DFT results

r2SCAN predicts that Rh2 Sr2 Zn1 (space group Immm, No. 71) has an average atomic basin volume of strontium from Bader analysis of 19.3 Å^3, an average atomic basin volume of rhodium from Bader analysis of 27.0 Å^3 and an average atomic basin volume of zinc from Bader analysis of 19.4 Å^3.

r2SCAN gives Ge2 Mg1 Rh2 Y1 (space group P-3m1, No. 164) an average volume per atom of 17.4 A^3/atom.